Calculations on C18H12N2O4Zn (space group P-1) with r²SCAN+rVV10 yield a second-order elastic constant C44 of 6.4 GPa, a second-order elastic constant C55 of 19.4 GPa, a second-order elastic constant C66 of 5.9 GPa, a second-order elastic constant C14 of 1.8 GPa, a second-order elastic constant C15 of -9.7 GPa and a second-order elastic constant C16 of 1.4 GPa.
With r2SCAN, we obtain for BaCu3As3 (space group Pm-3n) a volume per atom of 21 Å^3/atom.
Calculations on CsRbGa2As2O7 (space group Imm2) with r²SCAN + SOC yield a valence-band spin splitting Δv of 1 meV and a spin-orbit-induced spin splitting in the conduction band of 0.00 meV.
Calculations on NaLiMgSi (space group F-43m) with r2SCAN yield a valence-band separation Ev1 − Ev2 of 0.00 eV.